We ran r2SCAN+rVV10 on tetragonal AlBe3Hg3CuTe8 in P-4, #81 and found that its calculated band gap is 1.25 eV.

When hexagonal protactinium cobalt boride (PaCo3B2) in P6/mmm, #191 is calculated with DFT (r2SCAN), the largest atomic moment is 0.45 μB, the magnetisation is 0.13 T, the size of the spin polarisation at Fermi level is 29 % and the lead of parallel spins over the best other order is 11 meV per magnetic atom.